DFT-PBEsol gives a slab model of the (010) surface of Ga3NiMg2 (about 8 Å thick, orientation given in the ordered crystal's axes, with cadmium in place of the outermost magnesium) an average distance from each atom to its closest neighbor of 2.572 Å, a thickness excluding van der Waals radii of 7.354 Å and a substituent–host nearest-neighbor distance in the film of 3.045 Å.
DFT-PBEsol gives a neutral vacant scandium site (site 2 of 3) in ZrSc5Sb6 (C2/m, No. 12) (periodic cell with 48 atoms) a near-Fermi-level density of states (DOS, window half-width ≈ 0.4 eV) of 0.286 states/eV per atom.